Calculated properties

We ran SCAN on Fe3CoB2 [Fmm2] (remark: doubtful: it includes the strain energy of another functional's geometry) and found that its energy of mixing from Fe2B and Co2B in the I4/mcm structure is -6.602 meV/atom.